{"compound": "a-SiO2 with F at an areal density of 4.1 × 10¹⁴ cm⁻²", "system": "etch step (*O)3SiF + CF2(g) → (*O)2SiF-CF2-*O (CF2 inserting into the Si-O back bond), at a site with one Si that starts bonded to F at 1.56, O at 1.61, O at 1.62 and O at 1.64 Å, whose 1.62 Å bond breaks, 1.45 nm² cell", "method": "r2SCAN+rVV10", "remark": "this method missed its lab check on barriers; one patch of a glass that a learned potential made; one site of one small amorphous model; the surface is metastable, as it has a lower form", "activation energy from the adsorbed state [eV]": 0.61, "E(TS) − E(separated reactants) [eV]": 0.26, "activation energy of the reverse reaction [eV]": 1.65, "overall forward barrier (maximum energy rise between any two states in reaction order) [eV]": 0.61}